{"formula": "monoclinic Cu2Ti4W2Ta", "sg": "C2/m", "xc": "HSE", "theoretical energy band gap [eV]": 0.00}